Simulation summary

Calculations on the (100) surface of Th6Mn23-type Zr6Fe23 (Fm-3m) with RPBE yield a hydrogen adsorption energy calculated with the RPBE functional of -0.83 eV, a RPBE E_ad(OH) of -1.84 eV and a DFT-RPBE adsorption energy of atomic hydrogen minus that of OH of 1.01 eV.